Simulation summary

Calculations on Cl on C's site next to vanadium (V, which isn't a vacancy) on Si's site in 4H-SiC [P63mc] (4H polytype, charge -1, spin 3/2, on the hexagonal site of C and the hexagonal site of Si, about Cs symmetry, nucleus: V with 3 C at 1.99 to 2.00 Å and 1 Cl at 2.34 Å, part of the defect and with the most spin) with r2SCAN on HSE06 geometries yield a local spin population from Voronoi analysis of 2.262 electrons.